Computed values

At the the Bethe-Salpeter equation (on r²SCAN's bands, from G0W0's gap) level, LiSi2N3 (space group Cmc21, #36) (gap: G0W0) shows a calculated excitation energy of the lowest bright exciton (using the G0W0 quasiparticle gap) of 7.15 eV. At the r²SCAN level, Hf2Y2O7 pyrochlore shows a K0 of 182 GPa. According to r²SCAN, PtFe5 (space group P-3m1, #164) has a K0 of 195 GPa. At the HSE level, BaTl2GeTe4 (space group P-421c, #114) shows a calculated Eg of 0.77 eV. According to r²SCAN+rVV10, Mg2(SO4)S (space group P212121) has a calculated Eg of 5.12 eV. At the r²SCAN level, GaIr2Fe6Ge3 (space group P-6m2, #187) shows a magnetic moment per atom of 1.31 Bohr magnetons per atom. At the r²SCAN level, W3N5 (space group Cm, #8) shows a cell volume per atom of 11.0 Å³/atom. At the r²SCAN+rVV10 level, In3Lu2P5 (space group P21/c, #14) shows a mass density of 6.12 g/cc, a decomposition energy (negative if stable) of 71 meV/atom, an atomization energy per atom of 4.35 eV/atom and a N(EF) of 0.10 per eV per atom. According to HSE, TaNb3Be4B4 (space group P-6m2) has a calculated Eg of 0.00 eV. At the r²SCAN+rVV10 level, Sb2SiSe5 (space group P-1, #2) shows a calculated Eg of 1.41 eV. According to r²SCAN, Al3Si (space group Pmma) has an E_form of 0.06 eV/atom. At the r²SCAN level, Sr2CoSe4 (space group Pc) shows a mass density of 5.18 g/cc, a decomposition energy (negative if stable) of 208 meV/atom, an atomization energy per atom of 3.93 eV/atom and a N(EF) of 0.27 per eV per atom. At the r²SCAN level, AlInMnCrTi4 (space group R3m, #160) shows an E_form of -0.26 eV/atom. At the r²SCAN+U level, Mn6MgO12 (space group Cc, #9) shows a mass density of 4.61 g/cc and a decomposition energy (negative if stable) of 25 meV/atom. At the r²SCAN+U level, V2TiO6 (space group P2/c, #13) shows an E_form of -2.73 eV/atom. According to r²SCAN+U, W2LaCaO7 (space group C2/c, #15) has a calculated Eg of 0.79 eV. At the r²SCAN level, the (210) surface of B2 CoAl (space group Pm-3m) shows a WF of 4.33 eV. According to r²SCAN, a (0001)-oriented surface of CoMn4 (space group R-3m, #166) has a surface energy γ of 1.90 J m⁻². At the r²SCAN level, RuGa2O5 (space group P2/m, #10) shows a mass density of 6.15 g/cc, a decomposition energy (negative if stable) of 46 meV/atom and an atomization energy per atom of 4.98 eV/atom. At the r²SCAN+rVV10 level, Ni2CoZrP (space group Cmce, #64) shows a cell volume per atom of 12.6 Å³/atom. According to HSE, InNa4O2F3 (space group R-3m, #166) has a calculated direct band gap of 4.26 eV and a calculated Eg^SOC of 4.26 eV. According to r²SCAN, CuNi4Co3 (space group R-3m, #166) has an E_form of 0.02 eV/atom. According to r²SCAN+rVV10, InCu2BiTe4 (space group Pm, #6) has a magnetic moment per atom of 0.00 Bohr magnetons per atom. According to PBEsol+DMFT at 600 K, V2CaS3 (space group R-3c, #167) has a magnetic-ion character at the poorer band edge in DMFT, set to 0 if gapless or if a wide band determines the gap of 83 %. According to r²SCAN, MnNbSi (space group F-43m, #216) has an E_form of -0.06 eV/atom. According to r²SCAN+U, CrMoO3 (space group R-3) has a modulus of rigidity (G) of 90 GPa and a modulus of elasticity of 236 GPa. According to r²SCAN, GaTiN2 (space group Amm2) has a mass density of 5.78 g/cc, a decomposition energy (negative if stable) of 68 meV/atom, an atomization energy per atom of 5.51 eV/atom and a N(EF) of 0.21 per eV per atom. At the r²SCAN level, Y3ScO6 (space group R-3) shows a modulus of rigidity (G) of 68 GPa and a modulus of elasticity of 179 GPa. According to r²SCAN, Hf2GeO6 (space group I41/a, #88) has an E_form of -3.13 eV/atom. At the r²SCAN+rVV10 level, Cu4MnC2S2 (space group P-1, #2) (remark: the magnetic order is undecided) shows a magnetic moment per atom of 0.21 Bohr magnetons per atom. According to r²SCAN, ScPt3Al (space group Cmmm) has a cell volume per atom of 15.5 Å³/atom. At the r²SCAN level, hexagonal GaNiMn shows a spin-spiral stabilization energy relative to the most stable collinear configuration of 0.0 meV per magnetic atom, a spin rotation per unit length along the spiral propagation direction of 0 ° per nm, an angle away from parallel or antiparallel alignment for the spiral's nearest rotating spins of 0.00 degrees and a fractional lowering of the spin-twist energy by competing exchange of 35 %.